DFT results

- Ca2RaSb2 [P-3m1], S_Sb, on 1 of 12 sublattice sites: DFT-r2SCAN (remark: doubtful) net spin moment of the cell 0.298 μB, largest spin moment on one atom 0.010 μB
- AtFrMnO6 [P312], neutral Fr_i, 27 atoms per supercell: DFT-r2SCAN (remark: not the ground state) net spin moment of the cell 8 μB, largest spin moment on one atom 2.485 μB
- NiTi2Zn5 [I4/mmm], neutral Ni_Ti, 32 atoms per supercell: DFT-PBEsol (remark: doubtful: two programs disagree under PBEsol) net spin moment of the cell 1.004 μB, largest spin moment on one atom 0.489 μB
- Sr3GeO5 [P-43m], neutral Sr vacancy, 36-atom cell: Hartree-Fock net spin moment of the cell 2 μB, largest spin moment on one atom 0.968 μB
- GaIn3S2Se2 [Cm], neutral V_In (next to 1 Ga, 1 S and 2 Se), 24 atoms per supercell: r2SCAN+D3(BJ)-ATM net spin moment of the cell 1 μB, largest spin moment on one atom 0.169 μB
- Fr4AuBr3 [Cmmm], neutral Br vacancy (site 2 of 2), 32-atom cell: r2SCAN+rVV10 net spin moment of the cell 1 μB, largest spin moment on one atom 0.023 μB
- InSnTe, Ga_Sn in a sheet, on 1 of 8 sublattice sites: DFT-HSE06 (remark: doubtful) net spin moment of the cell 0.000 μB, largest spin moment on one atom 0.000 μB
- chalcopyrite BCuSe2, Ru_Cu, on 1 of 8 sublattice sites: DFT (LDA) (remark: doubtful) net spin moment of the cell 0.325 μB, largest spin moment on one atom 0.215 μB
- Cs2SnSb2 [C2/c], neutral Sb vacancy, 30-atom cell: mTASK net spin moment of the cell 1 μB, largest spin moment on one atom 0.174 μB
- MnO8Pt3, neutral V_O (next to 1 Mn and 2 Pt) in a sheet, 36 atoms per supercell: DFT-PBEsol (remark: not the ground state) net spin moment of the cell 9 μB, largest spin moment on one atom 2.656 μB
- C5Si4Ti [Cm], P_Si (site 4 of 4), on 1 of 12 sublattice sites: DFT-r2SCAN (remark: doubtful: the moment doesn't fit the electron count, so bands are partly filled on this k-mesh) net spin moment of the cell 0.534 μB, largest spin moment on one atom 0.109 μB
- BaMgCu2 [P63/mmc], Mn substituting for Cu, 1 in 16: optB86b-vdW (remark: doubtful) net spin moment of the cell 3.816 μB
- GaHK [C2/m], Ba_K, on 1 of 24 sublattice sites: vdW-DF2 (remark: doubtful) net spin moment of the cell 0.006 μB, largest spin moment on one atom 0.000 μB
- GeMnNa2O4 [Pc], Cu_Mn, on 1 of 4 sublattice sites: DFT-r2SCAN net spin moment of the cell 15.95 μB, largest spin moment on one atom 4.169 μB
- TeZn [P6422], Nb_Zn, on 1 of 12 sublattice sites: DFT-r2SCAN net spin moment of the cell 3 μB, largest spin moment on one atom 2.090 μB
- cuprite (Cu2O), Ru_Cu, on 1 of 16 sublattice sites: TASK net spin moment of the cell 2.997 μB, largest spin moment on one atom 2.004 μB
- CdP2Si chalcopyrite, Mn_Si, on 1 of 10 sublattice sites: DFT-r2SCAN net spin moment of the cell 3 μB, largest spin moment on one atom 3.377 μB
- monoclinic InO4Ta, Zn_In, 25% Zn substitution: DFT-r2SCAN net spin moment of the cell 1 μB, largest spin moment on one atom 0.123 μB
- LaCr4Cu3O12 [Im-3], Cl substituting for O, 1 in 24: DFT-HSE06 (remark: doubtful) net spin moment of the cell 13 μB, largest spin moment on one atom 2.711 μB
- PdZnF4 [I-4], neutral F interstitial, 24-atom cell: DFT-PBEsol net spin moment of the cell 1 μB, largest spin moment on one atom 0.277 μB
- Cd2HgS3 [Cm], Cu substituting for Cd (site 4 of 4), 1 in 12: r2SCAN+D4 (remark: doubtful: the moment doesn't fit the electron count, so bands are partly filled on this k-mesh) net spin moment of the cell 0.710 μB, largest spin moment on one atom 0.262 μB
- MgZn2O3 [Cc], N substituting for O (site 1 of 3), 1 in 18: DFT-r2SCAN net spin moment of the cell 1 μB, largest spin moment on one atom 0.610 μB
- Cl6LiNa2Sc [R3], neutral V_Cl (site 1 of 2), 40 atoms per supercell: DFT-r2SCAN net spin moment of the cell 1 μB, largest spin moment on one atom 0.420 μB
- CsVN2 [Fd-3m], Zr substituting for V, 1 in 8: DFT-r2SCAN (remark: doubtful) net spin moment of the cell 0.183 μB, largest spin moment on one atom 0.014 μB